Compound; Space group; Theory; Result
TiFeBe4; F-43m; DFT-r2SCAN; volume per atom 9.4 Å^3/atom
VTcI6; P31m; r2SCAN+rVV10; magnetization M 0.00 μ_B/atom